Calculated properties

diamond cubic Si (Fd-3m), interstitial W, charge +1, spin 1/2, about C3v symmetry, nucleus: Si with 4 Si at 2.35 to 2.36 Å, 6.09 Å from the atom with the most spin, mean of 6 alike; PBEsol on HSE06 geometries (remark: sensitive to the k-mesh; the isotropic part lacks core polarization); isotropic ²⁹Si hyperfine coupling a -3.25 MHz; axial ²⁹Si hyperfine coupling b (A∥ = a + 2b) -0.69 MHz